Computed values

1. amorphous MoO₃, OH coverage 4.1 nm⁻² (native MoOx model), H2O adsorbed on a full inhibitor layer of butylphosphonic acid (bound by BuPO3H2 + OH* → PC4H10O3* + H2O; 3.4 per nm²), 1.46 nm² cell: r2SCAN+rVV10 (remark: one patch of a glass that a learned potential made) change in the cell's dipole moment on adsorption (positive if its positive end points outward) -0.15 e Å, zero-point correction to the adsorption energy, ΔE_ZPE 0.08 eV, ΔS_ads (harmonic, 250 °C, 1 bar) -132 J/(mol K)
2. bare TiN(100), reaction [C2H6N]* + Ru(cymene)(chd) → [C2H6N]Ru(cymene)* + chd (Ru(cymene)(chd) = (1,3-cyclohexadiene)(p-cymene)ruthenium) at a full inhibitor layer of bis(dimethylamino)dimethylsilane (bound by SiMe2(NMe2)2 → SiC4H12N* + C2H6N*; 1.1 per nm²), 1.78 nm² cell: r2SCAN+rVV10 (remark: not checked against measurements; from a constrained structure, not a true saddle) transition-state level, with the zero of energy at the separated reactants 2.05 eV, reaction barrier from the adsorbed state 2.89 eV
3. bare Ru(0001), reaction [C4H9S]* + TiI4 → I* + [C4H9S]TiI3 at a full inhibitor layer of butanethiol (bound by BuSH → C4H9S* + ½ H2; 5.7 per nm²), less one molecule per cell,, 1.57 nm² cell: r2SCAN+rVV10 (remark: not checked against measurements; from a constrained structure, not a true saddle; the products lie above the transition state; the top may be a constrained point on the way into the layer) transition-state level, with the zero of energy at the separated reactants -0.34 eV
4. bare W(110) surface, reaction MoCl5 → MoCl4* + Cl* at a full inhibitor layer of C6H6 (bound by C6H6 → C6H5* + ½ H2; 2.7 per nm²), 1.48 nm² cell, gas at 10 Pa: transition-state theory on optB88-vdW//r2SCAN+rVV10 (remark: not checked against measurements; each molecule is taken to wait as the bound ion; from a constrained structure, not a true saddle; the adsorbed precursor is ionized, so this holds only at about one per cell; the inhibitors move aside, over an unknown barrier; the rate leaves out the wait in a deeper state, so may be far too fast; the top may be a constrained point on the way into the layer; the top may be too high; with estimated vibrations) log k (base 10, k in s⁻¹) for the surface reaction from the adsorbed state at 400 °C -1.2, log10 of the site-normalised forward rate (s⁻¹) at 400 °C, reverse step neglected -2.4
5. NH₂/H-terminated Si(100)-(2×1) (one of each per dimer, all NH₂ on the same side of the dimer row), reaction Si-H* + Ru(tmm)(CO)3 → Si-Ru(CO)3(tmm·H)* (Ru(tmm)(CO)3 = tricarbonyl(trimethylenemethane)ruthenium) at a full inhibitor layer of butanethiol (bound by BuSH + NH2* → C4H9S* + NH3; 3.4 per nm²), less one molecule per cell,, 1.18 nm² cell: optB88-vdW//r2SCAN+rVV10 (remark: not checked against measurements) reaction energy from the separated reactants to the adsorbed products -0.29 eV
6. bare Cu(111) surface, reaction Ru(EtCp)2 → Ru(EtCp)* + EtCp* (Ru(EtCp)2 = bis(ethylcyclopentadienyl)ruthenium) at a full inhibitor layer of 1,2-ethanedithiol (bound by ethanedithiol → C2H5S2* + ½ H2; 6.1 per nm²), 1.48 nm² cell: rev-vdW-DF2//r2SCAN+rVV10 (remark: not checked against measurements; a surface atom is drawn up, over an unknown barrier; from a constrained structure, not a true saddle) transition-state level, with the zero of energy at the separated reactants 2.35 eV, reaction barrier from the adsorbed state 3.00 eV
7. wurtzite-structure (B4) CoO(0001) with 5.7 bridging OH per nm², standing in for the native oxide of cobalt, reaction C4H9S* + H2O → BuSH + OH* at a full inhibitor layer of butanethiol (bound by BuSH + OH* → C4H9S* + H2O; 5.7 per nm²), 1.40 nm² cell: rev-vdW-DF2//r2SCAN+rVV10 (remark: r2SCAN+rVV10 missed its lab check on layers' densities and losses; includes a rearrangement of the surface; this method nearly closes the oxide's gap) reaction barrier from the adsorbed state 0.28 eV
8. amorphous WO3 with 4.1 OH per nm² (a model of tungsten's native oxide), carrying the product of O-H* + Ru(C6H6)(chd) → O-Ru(C6H6)(chd·H)*, H2 adsorbed, 1.46 nm² cell: r2SCAN+rVV10 (remark: one patch of a glass that a learned potential made) shortest hydrogen–tungsten distance, from the molecule to the surface 3.43 Å, net QTAIM (Bader) charge of the adsorbed species 0.00 e
9. amorphous HfO2 with 6.7 OH per nm², carrying the product of O-H* + Mo(NMe2)4 → O-Mo(NMe2)3* + HNMe2, reaction Mo(NMe2)3* + H2 → MoH(NMe2)2* + HNMe2, 1.19 nm² cell, gas at 10 Pa: transition-state theory on ωB97M-V//r2SCAN+rVV10 (remark: not checked against measurements; one patch of a glass that a learned potential made; the precursor's own reaction is doubtful) E_a(from adsorbed state, 250 °C) in the Arrhenius rate law 0.80 eV, log k (base 10, k in s⁻¹) for the surface reaction from the adsorbed state at 250 °C 3.5, log10 k_r (reverse reaction, k_r in s⁻¹) at 250 °C 4.2, E_a,des of the gaseous product at 250 °C (Arrhenius) 0.74 eV, decadic logarithm of the rate constant for release of the gaseous product from the surface in s⁻¹ at 250 °C 10.0, log10 of the probability of reaction per gas-surface collision at 250 °C -9.6
10. 2×1-reconstructed Ge(100) with both atoms of each dimer terminated by one H apiece, reaction MoO2Cl2 → MoO2Cl* + Cl*, 1.28 nm² cell: HSE06-D3(BJ)//r2SCAN+rVV10 (remark: not checked against measurements) reaction energy before product desorption, relative to the separated reactants, with the surface annealed -0.22 eV
11. bare Mo(110) surface, reaction [C4H9S]* + ZnEt2 → Et* + [C4H9S]ZnEt* (ZnEt2 = diethylzinc) at a full inhibitor layer of butanethiol (bound by BuSH → C4H9S* + ½ H2; 5.9 per nm²), less one molecule per cell,, 1.54 nm² cell: r2SCAN+rVV10 (remark: not checked against measurements) reaction energy from the separated reactants to the adsorbed products -0.46 eV
12. α-cristobalite SiO2(101) with 4.9 NH2 per nm², reaction N-H* + Hf(NEtMe)4 → N-Hf(NEtMe)3* + HNEtMe (Hf(NEtMe)4 = tetrakis(ethylmethylamido)hafnium), 1.63 nm² cell, gas at 10 Pa: transition-state theory on r2SCAN+rVV10 (remark: this method missed its lab check on sticking probabilities; the slab has a lower form; the surface is metastable, as it has a lower form) log10 of the net rate per site in s⁻¹ at 150 °C, ignoring competing reactions 0.9, log10 of the net rate per site in s⁻¹ at 250 °C, ignoring competing reactions -0.3, log10 of the net rate per site in s⁻¹ at 350 °C, ignoring competing reactions -1.1, log10 of the net rate per site in s⁻¹ at 450 °C, ignoring competing reactions -1.7
13. β-Si3N4(0001) with 6.0 Si-H and 6.0 NH per nm², reaction Si-H* + Ru(dmbd)(CO)3 → Si-Ru(CO)3(dmbd·H)* (Ru(dmbd)(CO)3 = tricarbonyl(2,3-dimethylbutadiene)ruthenium), 1.50 nm² cell: r2SCAN+rVV10 (remark: not checked against measurements) reaction energy from the separated reactants to the adsorbed products 0.61 eV
14. Cu2O(100) with 5.6 bridging OH per nm² (a model of copper's native oxide), carrying the product of O-H* + Mo(NMe2)4 → O-Mo(NMe2)3* + HNMe2, reaction Mo(NMe2)3* + H2 → MoH(NMe2)2* + HNMe2, 1.43 nm² cell: HSE06-D3(BJ)//r2SCAN+rVV10 (remark: not checked against measurements; its electronic state is in doubt) reaction barrier from the adsorbed state 1.17 eV, transition-state level, with the zero of energy at the separated reactants 1.12 eV
15. hydroxylated m-ZrO₂(1̄11) surface (4.5 bridging OH/nm²), reaction Zr(NMe2)4 → Zr(NMe2)3* + NMe2* (Zr(NMe2)4 = tetrakis(dimethylamido)zirconium) at a full inhibitor layer of aniline (bound by aniline + OH* → C6H6N* + H2O; 2.3 per nm²), less one molecule per cell,, 1.33 nm² cell, gas at 10 Pa: transition-state theory on HSE06-D3(BJ)//r2SCAN+rVV10 (remark: not checked against measurements; with estimated vibrations) log k (base 10, k in s⁻¹) for the surface reaction from the adsorbed state at 250 °C 7.7
16. amorphous TiO₂ surface with an OH density of 4.1 nm⁻², reaction O-H* + TiCl4 → O-TiCl3* + HCl at a full inhibitor layer of acetylacetone (enol) (bound by Hacac + OH* → C5H7O2* + H2O; 2.0 per nm²), 1.46 nm² cell, gas at 10 Pa: transition-state theory on HSE06-D3(BJ)//r2SCAN+rVV10 (remark: not checked against measurements; from a constrained structure, not a true saddle; one patch of a glass that a learned potential made; the products lie above the transition state; with estimated vibrations) E_a(from adsorbed state, 250 °C) in the Arrhenius rate law 0.49 eV, log k (base 10, k in s⁻¹) for the surface reaction from the adsorbed state at 250 °C 8.4, log10 of the probability of reaction per gas-surface collision at 250 °C 0.0
17. amorphous Al2O3 with 7.2 OH per nm², MoCl5 adsorbed on a full inhibitor layer of isopropanol (bound by iPrOH + OH* → C3H7O* + H2O; 3.6 per nm²), 1.11 nm² cell: optB88-vdW//r2SCAN+rVV10 (remark: not checked against measurements; one patch of a glass that a learned potential made; the slab has a lower form) molecular adsorption energy (negative if bound) -0.56 eV
18. bare CoSi2(111), ending in a Si-Co-Si trilayer, reaction HfCl4 → HfCl3* + Cl* at a full inhibitor layer of aniline (bound by aniline → C6H6N* + H*; 3.6 per nm²), less one molecule per cell,, 1.10 nm² cell: r2SCAN+rVV10 (remark: not checked against measurements) reaction energy from the separated reactants to the adsorbed products -1.41 eV
19. disordered RuO₂ adlayer on Ru(0001) with surface OH coverage of 3.8 per nm² (model of native RuOx on Ru), reaction C4H9S* + H2O → BuSH + OH* at a full inhibitor layer of butanethiol (bound by BuSH + OH* → C4H9S* + H2O; 3.8 per nm²), 1.57 nm² cell, gas at 10 Pa: transition-state theory on r2SCAN+rVV10 (remark: this method missed its lab check on layers' densities and losses; a higher saddle may lie on the way; a structure isn't fully relaxed; its electronic state is in doubt; one patch of a glass that a learned potential made) E_a(from adsorbed state, 250 °C) in the Arrhenius rate law 1.87 eV, log10(A / s⁻¹) for the reaction from the adsorbed state at 250 °C 14.2, log k (base 10, k in s⁻¹) for the surface reaction from the adsorbed state at 250 °C -3.8
20. bare Rh(111) surface, reaction [C6H6N]* + MoO2Cl2 → Cl* + [C6H6N]MoO2Cl at a full inhibitor layer of aniline (bound by aniline → C6H6N* + ½ H2; 3.0 per nm²), 0.99 nm² cell: rev-vdW-DF2//r2SCAN+rVV10 (remark: not checked against measurements; its electronic state is in doubt; r2SCAN+rVV10's magnetism here may be an artefact) reaction energy from the separated reactants to the adsorbed products -0.08 eV
21. bare Co(0001), (1-ethyl-1,4-cyclohexadiene)(ethylbenzene)ruthenium adsorbed, 1.47 nm² cell: transition-state theory on r2SCAN+rVV10 (remark: the adsorbed molecule has a nearly broken bond) Arrhenius activation energy of molecular desorption at 250 °C 2.31 eV, base-10 logarithm of the Arrhenius A factor for non-dissociative desorption in s⁻¹ at 250 °C 18.4, log10 of the molecular desorption rate constant in s⁻¹ at 150 °C -9.2, log10 of the molecular desorption rate constant in s⁻¹ at 250 °C -3.9, log10 of the molecular desorption rate constant in s⁻¹ at 350 °C -0.3, log10 of the molecular desorption rate constant in s⁻¹ at 450 °C 2.2
22. amorphous Ta2O5 with 4.7 OH per nm², carrying the product of O-H* + Ru(EtCp)(dmpd) → O-Ru(EtCp)* + Hdmpd, reaction Ru(EtCp)* + H2 → RuH* + EtCpH, 1.27 nm² cell, gas at 10 Pa: transition-state theory on ωB97M-V//r2SCAN+rVV10 (remark: not checked against measurements; a bond of the adsorbed molecule is much longer than in the gas; from a constrained structure, not a true saddle; one patch of a glass that a learned potential made; the precursor's own reaction is doubtful; the slab has a lower form; with estimated vibrations) log k (base 10, k in s⁻¹) for the surface reaction from the adsorbed state at 250 °C 4.2
23. clean NiAl(110) surface, reaction Hf(NEtMe)4 → C12H31HfN4* + H* (by C-H scission; Hf(NEtMe)4 = tetrakis(ethylmethylamido)hafnium), 0.92 nm² cell, gas at 10 Pa: transition-state theory on optB88-vdW//r2SCAN+rVV10 (remark: r2SCAN+rVV10 missed its lab check on sticking probabilities; assumes that the H is carried off; crowded by its periodic images; with estimated vibrations) log10 of the net rate per site in s⁻¹ at 150 °C, ignoring competing reactions 3.8, log10 of the net rate per site in s⁻¹ at 250 °C, ignoring competing reactions 4.0, log10 of the net rate per site in s⁻¹ at 350 °C, ignoring competing reactions 4.0, log10 of the net rate per site in s⁻¹ at 450 °C, ignoring competing reactions 3.5